the aqueous cleavage of the Si-N bond of Si(NH2)3-NHSi(OH)3 (a cluster model of silicon nitride) by OH⁻ (3 further explicit waters, etchant at 1 mol/L, associative path) was studied in ωB97M-V/SMD//B3LYP-D4 (remark: this method missed its lab check), where its relative Gibbs energy of the pre-reactive complex (25 °C, separated reactants as zero) equals -5.0 kJ mol⁻¹, its free energy of TS1 (Si–O formation with H transfer) relative to the isolated reactants at 25 °C equals 48.6 kJ mol⁻¹, its Gibbs free energy of the first intermediate (adduct) relative to the separated reactants at 25 °C equals 35.0 kJ mol⁻¹, its relative Gibbs energy of the adduct INT2 (25 °C, separated reactants as zero) equals -16.0 kJ mol⁻¹, its free energy at 25 °C of the third activated complex (2 hydrogen transfers) with the separated reactants taken as zero equals 17.9 kJ mol⁻¹ and its Gibbs energy ΔG at 25 °C of the third intermediate (an adduct) referenced to infinitely separated reactants equals -7.3 kJ mol⁻¹.
Within ωB97M-V/C-PCM//B3LYP-D4, the aqueous cleavage of the Si-N bond of Si(NH2)3-NHSiH3 (a cluster model of silicon nitride) by two HF (3 further explicit waters, etchant at 1 mol/L, its parts already together, associative path) (remark: this method missed its lab check) is found to have a relative Gibbs energy of the pre-reactive complex (25 °C, separated reactants as zero) of -5.7 kJ mol⁻¹, a free energy of the Si–F bond-forming transition state TS1 relative to the isolated reactants at 25 °C of 11.4 kJ mol⁻¹, a Gibbs free energy of the first intermediate (adduct) relative to the separated reactants at 25 °C of -41.5 kJ mol⁻¹, a free energy at 25 °C of the second activated complex (2 hydrogen transfers) relative to the sum of the individual reactant free energies of -31.0 kJ mol⁻¹, a relative Gibbs energy of the adduct INT2 (25 °C, separated reactants as zero) of -74.3 kJ mol⁻¹ and a ΔG(TS3, Si–F formation) vs. separated reactants at 25 °C of -43.2 kJ mol⁻¹.
Si–O bond cleavage in SiF$_3$-OSiH$_3$ (SiO$_2$ cluster model) by HF with H$_3$PO$_4$ in aqueous solution (3 more waters included explicitly, 1 mol dm⁻³ etchant with its components already associated, proceeds associatively) was studied in ωB97M-V/SMD//B3LYP-D4 (remark: this method missed its lab check), where its relative Gibbs energy of the pre-reactive complex (25 °C, separated reactants as zero) equals 35.8 kJ mol⁻¹, its free energy of TS1 (Si–F formation with H transfer) relative to the isolated reactants at 25 °C equals 37.3 kJ mol⁻¹, its Gibbs free energy of the first intermediate (adduct) relative to the separated reactants at 25 °C equals 4.2 kJ mol⁻¹, its ΔG of TS2 vs. separated reactants (Si–O formation, 25 °C) equals 31.4 kJ mol⁻¹, its relative Gibbs energy of the adduct INT2 (25 °C, separated reactants as zero) equals 13.4 kJ mol⁻¹ and its Gibbs energy ΔG at 25 °C of the third intermediate (an adduct) referenced to infinitely separated reactants equals 1.1 kJ mol⁻¹.
Within DLPNO-CCSD(T)/CBS//B3LYP-D4 plus ωB97M-V/SMD solvation, the aqueous cleavage of the Si-Si bond of Si(OH)3-SiH3 (a cluster model of silicon) by OH⁻ (4 further explicit waters, etchant at 1 mol/L, associative path) (remark: this method missed its lab check) is found to have a relative Gibbs energy of the pre-reactive complex (25 °C, separated reactants as zero) of -22.7 kJ mol⁻¹, a free energy of the Si–O bond-forming transition state TS1 relative to the isolated reactants at 25 °C of 36.4 kJ mol⁻¹, a Gibbs free energy of the intermediate (adduct) relative to the separated reactants at 25 °C of 12.1 kJ mol⁻¹, a relative Gibbs free energy of transition state 2 at 25 °C (Si–Si bond cleavage and H transfer, separated reactants taken as zero) of 22.9 kJ mol⁻¹ and a Gibbs energy ΔG of the post-reactive complex relative to the reactants at infinite separation (25 °C) of -121.1 kJ mol⁻¹.
Within r2SCAN-D4/SMD//B3LYP-D4, water attack on cluster-modeled SiCN (Si(NH$_2$)$_3$-NHSi(CH$_3$)$_3$) with Si-N bond rupture in aqueous solution (associative mechanism, in pure water, 3 extra water molecules treated explicitly) (remark: this method missed its lab check) is found to have a relative Gibbs energy of the pre-reactive complex (25 °C, separated reactants as zero) of 2.1 kJ mol⁻¹, a free energy of the Si–O bond-forming transition state TS1 relative to the isolated reactants at 25 °C of 66.3 kJ mol⁻¹, a Gibbs free energy of the first intermediate (adduct) relative to the separated reactants at 25 °C of -11.4 kJ mol⁻¹, a free energy of the hydrogen-transfer transition state TS2 with respect to the isolated reactants at 25 °C of 10.7 kJ mol⁻¹, a relative Gibbs energy of the adduct INT2 (25 °C, separated reactants as zero) of 7.8 kJ mol⁻¹ and a relative Gibbs energy of the third transition state (hydrogen transfer, 25 °C, separated reactants = 0) of 3.9 kJ mol⁻¹.
Within ωB97M-V/C-PCM//B3LYP-D4, the aqueous cleavage of the Si-O bond of Si(OH)3-OAl(OH)3⁻ (a cluster model of a silicate of Al) by HF (explicit solvation by 3 further H2O, 1 mol dm⁻³ etchant, by an associative mechanism) (remark: this method missed its lab check; includes the metal's uptake of water; the metal may hold too few waters; forms with a further bridge, which can be much lower, were left out) is found to have a relative Gibbs energy of the pre-reactive complex (25 °C, separated reactants as zero) of -7.4 kJ mol⁻¹, a free energy of the Si–F bond-forming transition state TS1 relative to the isolated reactants at 25 °C of 39.9 kJ mol⁻¹, a Gibbs free energy of the first intermediate (adduct) relative to the separated reactants at 25 °C of 36.0 kJ mol⁻¹, a free energy at 25 °C of the second activated complex (2 hydrogen transfers) relative to the sum of the individual reactant free energies of 58.9 kJ mol⁻¹, a relative Gibbs energy of the adduct INT2 (25 °C, separated reactants as zero) of 9.3 kJ mol⁻¹ and a Gibbs energy ΔG of the Si–O bond-breaking transition state TS3 at 25 °C referenced to infinitely separated reactants of 12.1 kJ mol⁻¹.
Within r2SCAN-D4/SMD//B3LYP-D4, the aqueous cleavage of the Si-C bond of Si(OH)F2-CH3 (a cluster model of a low-k organosilicate) by HF (3 further explicit waters, etchant at 1 mol/L, associative path) (remark: this method missed its lab check) is found to have a relative Gibbs energy of the pre-reactive complex (25 °C, separated reactants as zero) of 19.2 kJ mol⁻¹, a free energy of activation from the separated reactants to the first transition state at 25 °C (Si–F bond formation with 2 hydrogen transfers) of 52.2 kJ mol⁻¹, a Gibbs free energy of the intermediate (adduct) relative to the separated reactants at 25 °C of 26.2 kJ mol⁻¹, a ΔG‡ of TS2 for Si–C cleavage with 2 H transfers at 25 °C, measured from the separated reactants of 130.4 kJ mol⁻¹ and a Gibbs energy ΔG of the post-reactive complex relative to the reactants at infinite separation (25 °C) of -68.2 kJ mol⁻¹.
the aqueous oxidation of the Si-H bond of Si(SiH3)2F-H (a cluster model of silicon) by H2O2 (3 further explicit waters, etchant at 1 mol/L, multistep oxidation) was studied in LC-ωPBE-D3(BJ)/SMD//B3LYP-D4 (remark: this method missed its lab check), where its relative Gibbs energy of the pre-reactive complex (25 °C, separated reactants as zero) equals 22.8 kJ mol⁻¹, its Gibbs free energy of the intermediate (adduct) relative to the separated reactants at 25 °C equals 39.6 kJ mol⁻¹, its ΔG(isolated reactants → TS2) at 25 °C (H-O forms while Si-H and O-O break in TS2) equals 123.1 kJ mol⁻¹ and its Gibbs energy ΔG of the post-reactive complex relative to the reactants at infinite separation (25 °C) equals -420.4 kJ mol⁻¹.
the aqueous oxidation of the Si-B bond of Si(OH)3-BH3⁻ (a cluster model of boron-doped silicon) by H2O2 (extra explicit H2O: 3, etchant: 1 mol/L, mechanism: one-step oxidation) was studied in PBE0-D3(BJ)/SMD//B3LYP-D4 (remark: this method missed its lab check), where its relative Gibbs energy of the pre-reactive complex (25 °C, separated reactants as zero) equals 11.5 kJ mol⁻¹, its Gibbs energy of the transition state relative to the separated reactants (Si-O forms, B-O forms, Si-B breaks, O-O breaks and H transfer, 25 °C) equals 117.9 kJ/mol and its Gibbs energy ΔG of the post-reactive complex relative to the reactants at infinite separation (25 °C) equals -466.8 kJ mol⁻¹.
the aqueous cleavage of the Si-O bond of Si(CH2SiH3)(OH)2-OSiH3 (a cluster model of a low-k film or a silane's monolayer) by HF2⁻ (explicit solvation by 3 further H2O, 1 mol dm⁻³ etchant, by an associative mechanism) was studied in r2SCAN-D4/SMD//B3LYP-D4 (remark: this method missed its lab check), where its relative Gibbs energy of the pre-reactive complex (25 °C, separated reactants as zero) equals 3.0 kJ mol⁻¹, its free energy of TS1 (Si–F formation with H transfer) relative to the isolated reactants at 25 °C equals 58.1 kJ mol⁻¹, its Gibbs free energy of the first intermediate (adduct) relative to the separated reactants at 25 °C equals 29.6 kJ mol⁻¹, its free energy at 25 °C of the second activated complex (3 hydrogen transfers) relative to the sum of the individual reactant free energies equals 61.2 kJ mol⁻¹, its relative Gibbs energy of the adduct INT2 (25 °C, separated reactants as zero) equals 35.0 kJ mol⁻¹ and its ΔG‡ for Si-O cleavage with H transfer via TS3 measured from the separated reactants at 25 °C equals 51.8 kJ mol⁻¹.
Within ωB97M-V/C-PCM//B3LYP-D4, the aqueous Zr(OH)$_2$F-OZr(OH)$_3$ + HF + H$_3$O⁺ reaction (Zr–O cleavage, ZrO$_2$ cluster model) (route starting with metal binding of the new group, in 1 M pre-associated etchant with 3 extra explicit solvent waters) (remark: this method missed its lab check; includes the metal's uptake of water; the metal may hold too few waters; forms with a further bridge, which can be much lower, were left out) is found to have a relative Gibbs energy of the pre-reactive complex (25 °C, separated reactants as zero) of -128.0 kJ mol⁻¹, a free energy of the Zr–F bond-forming transition state TS1 relative to the isolated reactants at 25 °C of -128.2 kJ mol⁻¹, a ΔG(INT1) at 25 °C relative to separated reactants (scissile bond intact, incoming non-water ligand coordinated to the metal) of -224.1 kJ mol⁻¹, a free energy at 25 °C of the second activated complex (2 hydrogen transfers) relative to the sum of the individual reactant free energies of -150.3 kJ mol⁻¹, a G(INT2) − G(separated reactants) at 25 °C (bond intact, new non-aqua ligand on the metal) of -225.0 kJ mol⁻¹ and a Gibbs energy ΔG at 25 °C of the third intermediate referenced to the separated reactants (uncleaved bond, new ligand other than water at the metal centre) of -156.5 kJ mol⁻¹.
the aqueous cleavage of the Si-O bond of Si(CH3)-O at a corner of the cage Si4O6, whose other corners bear H (a cluster model of a low-k organosilicate) by HF2⁻ (explicit solvation by 3 further H2O, 1 mol dm⁻³ etchant, by an associative mechanism) was studied in LC-ωPBE-D3(BJ)/SMD//B3LYP-D4 (remark: this method missed its lab check), where its relative Gibbs energy of the pre-reactive complex (25 °C, separated reactants as zero) equals 33.8 kJ mol⁻¹, its free energy of the Si–F bond-forming transition state TS1 relative to the isolated reactants at 25 °C equals 54.4 kJ mol⁻¹, its Gibbs free energy of the intermediate (adduct) relative to the separated reactants at 25 °C equals 37.7 kJ mol⁻¹, its free energy of the second transition state (Si–O bond breaking and 2 hydrogen transfers) with respect to the isolated reactants at 25 °C equals 45.1 kJ mol⁻¹ and its Gibbs energy ΔG of the post-reactive complex relative to the reactants at infinite separation (25 °C) equals -35.8 kJ mol⁻¹.
the neutral hydrolysis of the Si–O bond of the borosilicate glass model cluster SiF$_3$–OB(OH)$_2$ in water (associative mechanism, in pure water, 3 extra water molecules treated explicitly) was studied in LC-ωPBE-D3(BJ)/SMD//B3LYP-D4 (remark: this method missed its lab check), where its relative Gibbs energy of the pre-reactive complex (25 °C, separated reactants as zero) equals 13.9 kJ mol⁻¹, its free energy of the Si–O bond-forming transition state TS1 relative to the isolated reactants at 25 °C equals 30.9 kJ mol⁻¹, its Gibbs free energy of the first intermediate (adduct) relative to the separated reactants at 25 °C equals 5.5 kJ mol⁻¹, its relative Gibbs energy of the adduct INT2 (25 °C, separated reactants as zero) equals 1.8 kJ mol⁻¹, its relative Gibbs energy of the third transition state (hydrogen transfer, 25 °C, separated reactants = 0) equals 17.1 kJ mol⁻¹ and its Gibbs energy ΔG at 25 °C of the third intermediate (an adduct) referenced to infinitely separated reactants equals 18.2 kJ mol⁻¹.
Within LC-ωPBE-D3(BJ)/SMD//B3LYP-D4, the attack of an F⁻ ion on GeH(GeH$_3$)$_2$–H (a cluster mimicking germanium) with Ge–H bond cleavage under aqueous conditions (4 extra explicit H2O, [etchant] = 1 M, direct route, no adduct) (remark: this method missed its lab check) is found to have a relative Gibbs energy of the pre-reactive complex (25 °C, separated reactants as zero) of 30.4 kJ mol⁻¹, a free energy change at 25 °C from the separate reactants to the transition state for Ge-F bond making, Ge-H bond breaking and H transfer of 174.9 kJ mol⁻¹ and a Gibbs energy ΔG of the post-reactive complex relative to the reactants at infinite separation (25 °C) of 56.3 kJ mol⁻¹.
splitting of SiF$_3$–CH$_3$ (a cluster mimicking low-k organosilica) at the Si–C bond by HF$_2$⁻ under aqueous conditions (explicit solvation by 4 further H2O, 1 mol dm⁻³ etchant, by an associative mechanism) was studied in LC-ωPBE-D3(BJ)/SMD//B3LYP-D4 (remark: this method missed its lab check), where its relative Gibbs energy of the pre-reactive complex (25 °C, separated reactants as zero) equals 29.0 kJ mol⁻¹, its free energy of the Si–F bond-forming transition state TS1 relative to the isolated reactants at 25 °C equals 39.7 kJ mol⁻¹, its Gibbs free energy of the first intermediate (adduct) relative to the separated reactants at 25 °C equals 7.3 kJ mol⁻¹, its Gibbs free energy of TS2 (Si–F bond formation with H transfer) relative to the separated reactants at 25 °C equals 36.0 kJ mol⁻¹, its relative Gibbs energy of the adduct INT2 (25 °C, separated reactants as zero) equals 30.7 kJ mol⁻¹ and its Gibbs energy of the third transition state relative to the separated reactants (Si-C breaks and 3 H transfers, 25 °C) equals 116.1 kJ/mol.
the aqueous cleavage of the Si-F bond of Si(SiH3)3-F (a cluster model of silicon after a halogen's etch) by NH3 (3 further explicit waters, etchant at 1 mol/L, associative path) was studied in LC-ωPBE-D3(BJ)/SMD//B3LYP-D4 (remark: this method missed its lab check), where its relative Gibbs energy of the pre-reactive complex (25 °C, separated reactants as zero) equals 26.8 kJ mol⁻¹, its free energy of the Si–N bond-forming transition state TS1 relative to the isolated reactants at 25 °C equals 49.5 kJ mol⁻¹, its Gibbs free energy of the intermediate (adduct) relative to the separated reactants at 25 °C equals 22.5 kJ mol⁻¹, its ΔG of TS2 vs. separated reactants (Si–F cleavage, 25 °C) equals 73.2 kJ mol⁻¹ and its Gibbs energy ΔG of the post-reactive complex relative to the reactants at infinite separation (25 °C) equals 48.8 kJ mol⁻¹.
the aqueous cleavage of the Si-Si bond of Si(OH)-Si under the dimer of a nine-atom cage cut from Si(100) and capped with H (a cluster model of silicon) by HF (explicit solvation by 3 further H2O, 1 mol dm⁻³ etchant, by an associative mechanism) was studied in LC-ωPBE-D3(BJ)/SMD//B3LYP-D4 (remark: this method missed its lab check), where its relative Gibbs energy of the pre-reactive complex (25 °C, separated reactants as zero) equals 17.0 kJ mol⁻¹, its Gibbs free energy of the first intermediate (adduct) relative to the separated reactants at 25 °C equals 60.9 kJ mol⁻¹, its Gibbs free energy of TS2 (Si–Si bond cleavage) relative to the separated reactants at 25 °C equals 93.8 kJ mol⁻¹, its G(INT2) − G(separated reactants) at 25 °C (bond broken, new group on the center) equals 83.6 kJ mol⁻¹, its free energy at 25 °C of the third activated complex (2 hydrogen transfers) with the separated reactants taken as zero equals 80.2 kJ mol⁻¹ and its Gibbs energy ΔG of the post-reactive complex relative to the reactants at infinite separation (25 °C) equals -69.3 kJ mol⁻¹.
Within ωB97M-V/SMD//B3LYP-D4, the aqueous cleavage of the Si-Si bond of Si(SiH3)(CH3)(OH)-SiH3 (a cluster model of silicon with carbon) by water (3 further explicit waters, in pure water, direct path with no adduct) (remark: this method missed its lab check) is found to have a relative Gibbs energy of the pre-reactive complex (25 °C, separated reactants as zero) of 13.1 kJ mol⁻¹, a free energy of the first transition state (Si–O bond formation, Si–Si bond breaking and hydrogen transfer) with respect to the isolated reactants at 25 °C of 106.0 kJ mol⁻¹, a relative free energy of the post-cleavage intermediate carrying a new group on its center (25 °C, sum of isolated reactants set to zero) of 80.8 kJ mol⁻¹ and a Gibbs energy ΔG of the post-reactive complex relative to the reactants at infinite separation (25 °C) of -90.8 kJ mol⁻¹.
the aqueous cleavage of the Si-H bond of Si(BH3⁻)(SiH3)(OH)-H (a cluster model of silicon with boron) by HF (3 further explicit waters, etchant at 1 mol/L, associative path) was studied in DLPNO-CCSD(T)/CBS//B3LYP-D4 plus ωB97M-V/SMD solvation (remark: this method missed its lab check), where its relative Gibbs energy of the pre-reactive complex (25 °C, separated reactants as zero) equals 23.5 kJ mol⁻¹, its free energy of TS1 (Si–F formation with H transfer) relative to the isolated reactants at 25 °C equals 101.4 kJ mol⁻¹, its Gibbs free energy of the intermediate (adduct) relative to the separated reactants at 25 °C equals 96.8 kJ mol⁻¹, its ΔG(TS2) vs. separated reactants (Si-H breaks, 3 H transfers, 25 °C) equals 123.3 kJ mol⁻¹ and its Gibbs energy ΔG of the post-reactive complex relative to the reactants at infinite separation (25 °C) equals -79.1 kJ mol⁻¹.
the aqueous cleavage of the Si-O bond of Si(NHSiH3)(OSiH3)(OH)-OSiH3 (a cluster model of silicon oxynitride) by F⁻ (3 further explicit waters, etchant at 1 mol/L, associative path) was studied in r2SCAN-D4/SMD//B3LYP-D4 (remark: this method missed its lab check), where its relative Gibbs energy of the pre-reactive complex (25 °C, separated reactants as zero) equals 16.9 kJ mol⁻¹, its free energy of the Si–F bond-forming transition state TS1 relative to the isolated reactants at 25 °C equals 31.3 kJ mol⁻¹, its Gibbs free energy of the intermediate (adduct) relative to the separated reactants at 25 °C equals 19.1 kJ mol⁻¹, its ΔG of TS2 vs. separated reactants (Si–O cleavage, 25 °C) equals 57.5 kJ mol⁻¹ and its Gibbs energy ΔG of the post-reactive complex relative to the reactants at infinite separation (25 °C) equals 25.6 kJ mol⁻¹.
Within LC-ωPBE-D3(BJ)/SMD//B3LYP-D4, water attack on cluster-modeled SiGe (Si(GeH$_3$)$_3$-GeH$_3$) with Si-Ge bond rupture in aqueous solution (direct reaction in pure water with 3 more waters included explicitly, no intermediate adduct) (remark: this method missed its lab check) is found to have a relative Gibbs energy of the pre-reactive complex (25 °C, separated reactants as zero) of 18.7 kJ mol⁻¹, a relative free energy of the post-cleavage intermediate carrying a new group on its center (25 °C, sum of isolated reactants set to zero) of 128.4 kJ mol⁻¹, a free energy at 25 °C of the second activated complex (2 hydrogen transfers) relative to the sum of the individual reactant free energies of 125.3 kJ mol⁻¹ and a Gibbs energy ΔG of the post-reactive complex relative to the reactants at infinite separation (25 °C) of -7.1 kJ mol⁻¹.
Within ωB97M-V/SMD//B3LYP-D4, OH⁻-mediated Si–Ge bond scission in the SiGe model cluster SiH(GeH$_3$)F-GeH$_3$ in water (explicit solvation by 3 further H2O, 1 mol dm⁻³ etchant, by an associative mechanism) (remark: this method missed its lab check) is found to have a relative Gibbs energy of the pre-reactive complex (25 °C, separated reactants as zero) of 36.8 kJ mol⁻¹, a Gibbs free energy of the first intermediate (adduct) relative to the separated reactants at 25 °C of -25.6 kJ mol⁻¹, a ΔG of TS2 vs. separated reactants (Si–Ge cleavage, 25 °C) of -15.4 kJ mol⁻¹, a G(INT2) − G(separated reactants) at 25 °C (bond broken, new group on the center) of -24.9 kJ mol⁻¹, a relative Gibbs energy of the third transition state (hydrogen transfer, 25 °C, separated reactants = 0) of -17.2 kJ mol⁻¹ and a Gibbs energy ΔG of the post-reactive complex relative to the reactants at infinite separation (25 °C) of -102.4 kJ mol⁻¹.
the aqueous cleavage of the Si-O bond of SiH(OH)2-OSiH3 (a cluster model of hydrogen silsesquioxane) by HF2⁻ (3 further explicit waters, etchant at 1 mol/L, associative path) was studied in DLPNO-CCSD(T)/CBS//B3LYP-D4 plus ωB97M-V/SMD solvation (remark: this method missed its lab check), where its relative Gibbs energy of the pre-reactive complex (25 °C, separated reactants as zero) equals 17.7 kJ mol⁻¹, its free energy of the Si–F bond-forming transition state TS1 relative to the isolated reactants at 25 °C equals 42.0 kJ mol⁻¹, its Gibbs free energy of the intermediate (adduct) relative to the separated reactants at 25 °C equals 29.1 kJ mol⁻¹, its ΔG(TS2, Si–O cleavage + H transfer) vs. separated reactants at 25 °C equals 37.1 kJ mol⁻¹ and its Gibbs energy ΔG of the post-reactive complex relative to the reactants at infinite separation (25 °C) equals 11.6 kJ mol⁻¹.
Within ωB97M-V/C-PCM//B3LYP-D4, the aqueous cleavage of the In-P bond of InCl2(H2O)-PH2 (a cluster model of InP) by HCl (3 further explicit waters, etchant at 1 mol/L, its parts already together, a path on which the metal first binds the new group) (remark: this method missed its lab check; includes the metal's uptake of water; the metal may hold too few waters) is found to have a relative Gibbs energy of the pre-reactive complex (25 °C, separated reactants as zero) of 17.3 kJ mol⁻¹, a free energy of the In–Cl bond-forming transition state TS1 relative to the isolated reactants at 25 °C of 16.3 kJ mol⁻¹, a ΔG(INT1) at 25 °C relative to separated reactants (scissile bond intact, incoming non-water ligand coordinated to the metal) of -21.0 kJ mol⁻¹, a free energy of the hydrogen-transfer transition state TS2 with respect to the isolated reactants at 25 °C of 24.3 kJ mol⁻¹, a G(INT2) − G(separated reactants) at 25 °C (bond intact, new non-aqua ligand on the metal) of -47.4 kJ mol⁻¹ and a Gibbs energy ΔG of the In–P bond-breaking transition state TS3 at 25 °C referenced to infinitely separated reactants of -28.4 kJ mol⁻¹.
the aqueous cleavage of the Si-N bond of Si(OH)2-NH in the ring Si(OH)2NH(SiH2NH)3 (a cluster model of silicon nitride) by F⁻ (explicit solvation by 3 further H2O, 1 mol dm⁻³ etchant, by an associative mechanism) was studied in LC-ωPBE-D3(BJ)/SMD//B3LYP-D4 (remark: this method missed its lab check), where its relative Gibbs energy of the pre-reactive complex (25 °C, separated reactants as zero) equals 27.7 kJ mol⁻¹, its free energy of the Si–F bond-forming transition state TS1 relative to the isolated reactants at 25 °C equals 45.1 kJ mol⁻¹, its Gibbs free energy of the first intermediate (adduct) relative to the separated reactants at 25 °C equals 35.1 kJ mol⁻¹, its free energy of the hydrogen-transfer transition state TS2 with respect to the isolated reactants at 25 °C equals 82.6 kJ mol⁻¹, its relative Gibbs energy of the adduct INT2 (25 °C, separated reactants as zero) equals 81.6 kJ mol⁻¹ and its Gibbs energy ΔG at 25 °C of the third intermediate (an adduct) referenced to infinitely separated reactants equals 77.0 kJ mol⁻¹.
the aqueous cleavage of the Si-F bond of Si(SiH3)3-F (a cluster model of silicon after a halogen's etch) by HO2⁻ (keeping its O-O bond) (explicit solvation by 3 further H2O, 1 mol dm⁻³ etchant, by an associative mechanism) was studied in ωB97M-V/C-PCM//B3LYP-D4 (remark: this method missed its lab check), where its relative Gibbs energy of the pre-reactive complex (25 °C, separated reactants as zero) equals 14.6 kJ mol⁻¹, its free energy of the Si–O bond-forming transition state TS1 relative to the isolated reactants at 25 °C equals 29.1 kJ mol⁻¹, its Gibbs free energy of the intermediate (adduct) relative to the separated reactants at 25 °C equals -40.5 kJ mol⁻¹, its ΔG of TS2 vs. separated reactants (Si–F cleavage, 25 °C) equals -1.2 kJ mol⁻¹ and its Gibbs energy ΔG of the post-reactive complex relative to the reactants at infinite separation (25 °C) equals -19.9 kJ mol⁻¹.
the aqueous oxidation of the Ge-Ge bond of Ge(GeH3)F2-GeH3 (a cluster model of germanium) by H2O2 (3 further explicit waters, etchant at 1 mol/L, multistep oxidation) was studied in PBE0-D3(BJ)/SMD//B3LYP-D4 (remark: this method missed its lab check), where its relative Gibbs energy of the pre-reactive complex (25 °C, separated reactants as zero) equals 27.0 kJ mol⁻¹, its free energy of activation from the separated reactants to the first transition state at 25 °C (Ge–O bond formation with 2 hydrogen transfers) equals 55.7 kJ mol⁻¹, its Gibbs free energy of the intermediate (adduct) relative to the separated reactants at 25 °C equals 50.1 kJ mol⁻¹, its G$_{rel}$ of TS2 (Ge–O formation, Ge–Ge and O–O scission, 25 °C, zero at isolated reactants) equals 106.3 kJ mol⁻¹ and its Gibbs energy ΔG of the post-reactive complex relative to the reactants at infinite separation (25 °C) equals -332.6 kJ mol⁻¹.
Within ωB97M-V/SMD//B3LYP-D4, the aqueous cleavage of the Si-N bond of Si(SiH3)(NH2)2-NHSiH3 (a cluster model of silicon-rich nitride) by acid hydrolysis with H3O⁺ (explicit solvation by 3 further H2O, 1 mol dm⁻³ etchant, by an associative mechanism) (remark: this method missed its lab check) is found to have a relative Gibbs energy of the pre-reactive complex (25 °C, separated reactants as zero) of -11.5 kJ mol⁻¹, a free energy of the Si–O bond-forming transition state TS1 relative to the isolated reactants at 25 °C of 0.5 kJ mol⁻¹, a Gibbs free energy of the first intermediate (adduct) relative to the separated reactants at 25 °C of -15.0 kJ mol⁻¹, a relative Gibbs energy of the adduct INT2 (25 °C, separated reactants as zero) of 8.4 kJ mol⁻¹, a Gibbs energy ΔG at 25 °C of the third intermediate (an adduct) referenced to infinitely separated reactants of -42.4 kJ mol⁻¹ and a Gibbs energy ΔG of the post-reactive complex relative to the reactants at infinite separation (25 °C) of -92.4 kJ mol⁻¹.
Within LC-ωPBE-D3(BJ)/SMD//B3LYP-D4, the aqueous cleavage of the Hf-N bond of Hf(OH)3-NH2 (a cluster model of the oxidised surface of a nitride of Hf) by H2O2 (keeping its O-O bond) (3 further explicit waters, etchant at 1 mol/L, a path on which the metal first binds the new group) (remark: this method missed its lab check; includes the metal's uptake of water; the metal may hold too few waters) is found to have a relative Gibbs energy of the pre-reactive complex (25 °C, separated reactants as zero) of -132.3 kJ mol⁻¹, a free energy of the Hf–O bond-forming transition state TS1 relative to the isolated reactants at 25 °C of -94.9 kJ mol⁻¹, a ΔG(INT1) at 25 °C relative to separated reactants (scissile bond intact, incoming non-water ligand coordinated to the metal) of -115.9 kJ mol⁻¹, a free energy at 25 °C of the second activated complex (2 hydrogen transfers) relative to the sum of the individual reactant free energies of -95.4 kJ mol⁻¹, a G(INT2) − G(separated reactants) at 25 °C (bond intact, new non-aqua ligand on the metal) of -130.3 kJ mol⁻¹ and a free-energy change from the separated reactants to the third transition state at 25 °C (formation of the Hf-O bond and transfer of 2 H) of -116.8 kJ mol⁻¹.
Within PBE0-D3(BJ)/SMD//B3LYP-D4, Ge–Si bond cleavage in GeH(SiH$_3$)(OH)-SiH$_3$ (a cluster model of SiGe) by HF in aqueous solution (explicit solvation by 3 further H2O, 1 mol dm⁻³ etchant, by an associative mechanism) (remark: this method missed its lab check) is found to have a relative Gibbs energy of the pre-reactive complex (25 °C, separated reactants as zero) of 11.8 kJ mol⁻¹, a free energy of activation from the separated reactants to the first transition state at 25 °C (Ge–F bond formation with 4 hydrogen transfers) of 61.7 kJ mol⁻¹, a Gibbs free energy of the intermediate (adduct) relative to the separated reactants at 25 °C of 14.0 kJ mol⁻¹, a free energy of the second transition state (Ge–Si bond breaking and 2 hydrogen transfers) with respect to the isolated reactants at 25 °C of 154.8 kJ mol⁻¹ and a Gibbs energy ΔG of the post-reactive complex relative to the reactants at infinite separation (25 °C) of 7.4 kJ mol⁻¹.
Within PBE0-D3(BJ)/SMD//B3LYP-D4, the aqueous cleavage of the Si-O bond of Si(OSiH3)F2-OSiH3 (a cluster model of SiO2) by HF with H3PO4 (3 further explicit waters, etchant at 1 mol/L, its parts already together, associative path) (remark: this method missed its lab check) is found to have a relative Gibbs energy of the pre-reactive complex (25 °C, separated reactants as zero) of 34.5 kJ mol⁻¹, a free energy of the Si–F bond-forming transition state TS1 relative to the isolated reactants at 25 °C of 57.3 kJ mol⁻¹, a Gibbs free energy of the first intermediate (adduct) relative to the separated reactants at 25 °C of 29.6 kJ mol⁻¹, a relative Gibbs energy of the adduct INT2 (25 °C, separated reactants as zero) of 40.0 kJ mol⁻¹, a Gibbs energy ΔG of the Si–O bond-breaking transition state TS3 at 25 °C referenced to infinitely separated reactants of 50.6 kJ mol⁻¹ and a Gibbs energy ΔG of the post-reactive complex relative to the reactants at infinite separation (25 °C) of 35.8 kJ mol⁻¹.
Within LC-ωPBE-D3(BJ)/SMD//B3LYP-D4, NH$_3$-induced Si–Si bond scission in the silicon model cluster Si(SiH$_3$)(OH)$_2$–SiH$_3$ in the aqueous phase (explicit solvation by 3 further H2O, 1 mol dm⁻³ etchant, by an associative mechanism) (remark: this method missed its lab check) is found to have a relative Gibbs energy of the pre-reactive complex (25 °C, separated reactants as zero) of 12.1 kJ mol⁻¹, a free energy of the Si–N bond-forming transition state TS1 relative to the isolated reactants at 25 °C of 52.4 kJ mol⁻¹, a Gibbs free energy of the first intermediate (adduct) relative to the separated reactants at 25 °C of 46.3 kJ mol⁻¹, a Gibbs free energy of TS2 (Si–Si bond cleavage) relative to the separated reactants at 25 °C of 103.9 kJ mol⁻¹, a G(INT2) − G(separated reactants) at 25 °C (bond broken, new group on the center) of 98.8 kJ mol⁻¹ and a relative Gibbs energy of the third transition state (hydrogen transfer, 25 °C, separated reactants = 0) of 99.1 kJ mol⁻¹.